Calculated properties

crystal	space group	case	experiment	functional	remark	ΔEf [eV/atom]
Sc4In4AlGaN10	Pm, #6	-	-	PET-OMat-S (machine-learned potential)	-	-0.74
Mn3CuAu2Sn2	Amm2, #38	-	-	AM05	doubtful: it includes the strain energy of another functional's geometry	0.14
indium sesquioxide (In2O3)	P21/m, #11	-	In2O3 (C-M2O3 type, Ia-3): formation enthalpy = -926 kJ/mol (298 K)	SevenNet-0 (machine-learned potential)	-	-1.50
In3Ga2P2As3	R3m, #160	-	-	r2SCAN meta-GGA	-	-0.38
TiWSi4	Amm2, #38	-	-	PET-OMAD-S (machine-learned potential)	-	-0.37
BaAg2Ga	R-3m, #166	-	-	DFT (PBEsol)	-	-0.24
Lu2GaAlO6	C2/m, #12	-	-	PBE+D3	-	-2.93
NaBiS2	Fdd2	-	-	DFT (PBEsol)	-	-0.77
WSTe	R3m, #160	-	-	PET-MAD-S 1.6 (machine-learned potential)	doubtful: it includes the strain energy of another functional's geometry	-0.42
Hf2ZrTiN4Br4	Fmm2, #42	-	-	rev-vdW-DF2	doubtful: it includes the strain energy of another functional's geometry	-1.88
Cd3Mg2ZnTe6	P31m, #157	-	-	SevenNet-l3i5 (machine-learned potential)	-	-0.60
TaPtS3Se	Pm, #6	-	-	r2SCAN meta-GGA	doubtful: it includes the strain energy of another functional's geometry	-0.69
Sn3GeSi8	P1, #1	-	-	PET-OMat-S (machine-learned potential)	-	0.09
aluminum orthotantalate (AlTaO4)	Cmc21, #36	-	-	DFT (PBE)	doubtful: it includes the strain energy of another functional's geometry	-2.72
Bi4Sb2Te4S5	-	two-dimensional (2D) nanosheet	-	LAK	doubtful: it includes the strain energy of another functional's geometry	-0.16
Nb2AsP	Imm2, #44	-	-	SevenNet-l3i5 (machine-learned potential)	-	-0.85
BaAg2S2	P-3m1	-	-	DFT (PBEsol)	doubtful: it includes the strain energy of another functional's geometry	-0.88
In2PSb	P3m1, #156	-	-	PET-OMAD-S+D3(BJ) (machine-learned potential)	-	-0.02
AuCu3-type LaBi3	-	-	-	PET-MAD-S 1.6 (machine-learned potential)	-	-0.59
Cu2O	Pn-3m	-	formation enthalpy = -168.6 kJ/mol (cubic)	vdW-DF-C09	doubtful: it includes the strain energy of another functional's geometry	-0.39
In4AlGaAs6	Cm, #8	-	-	DFT-LDA	doubtful: it includes the strain energy of another functional's geometry	-0.26
GeSSe	P3m1, #156	two-dimensional (2D) nanosheet, 1L	-	RPBE+D3	-	-0.13
MnV3Al2B4	Cm, #8	-	-	MACE-MPA-0 (machine-learned potential)	-	-0.61
NaLiTaNbO6	C2, #5	-	-	BLYP	-	-2.77
PtNiGa2	P4/mmm, #123	-	-	DFT (PBE)	doubtful: it includes the strain energy of another functional's geometry	-0.40
B20 CoSi	P213	-	formation enthalpy = -100.8 kJ/mol (298 K)	DFT (PBE)	doubtful: it includes the strain energy of another functional's geometry	-0.58
Ni2PtPd3Si3	Amm2, #38	-	-	PET-OMat-S (machine-learned potential)	-	-0.57
Ga2LaYO6	R32, #155	-	-	DFT (PBEsol)	doubtful: it includes the strain energy of another functional's geometry	-2.79
NaLiLa2Ti4O12	I4/mmm	-	-	r2SCAN meta-GGA	-	-3.31
Cd2SSe	Pmn21, #31	-	-	WC	-	-0.59
Zr3TiS8	-	two-dimensional (2D) nanosheet	-	DFT (PBEsol)	-	-1.49
TiNbSi4	Amm2, #38	-	-	r2SCAN meta-GGA	-	-0.47